Calculated properties

Formula & Case & Functional & Ga-F distance (bond that the reaction breaks) [Å] & Ga-F Mayer bond order (bond that the reaction breaks) & Si-Si distance (bond that the reaction breaks) [Å] & Si-Si Mayer bond order (bond that the reaction breaks) & Ga-Si distance (bond that the reaction forms) [Å] & Ga-Si Mayer bond order (bond that the reaction forms) \\
\hline
GaF$_3$···Si$_2$Cl$_6$ precursor complex on the gas-phase silylation pathway to Ga(SiCl$_3$)F$_2$ + SiCl$_3$F & singlet & ωB97X-D3(BJ) & 1.77 & 0.86 & 2.33 & 0.89 & 3.48 & 0.00 \\